Calculated properties

compound & symmetry & method & Ca 3d partial density of states at the Fermi level per eV per Ca atom & Y 4d partial density of states at the Fermi level per eV per Y atom & In 5s partial density of states at the Fermi level per eV per In atom & In 5p partial density of states at the Fermi level per eV per In atom \\
\hline
CaYIn & P3m1, no. 156 & r²SCAN & 0.14 & 0.29 & 0.004 & 0.092 \\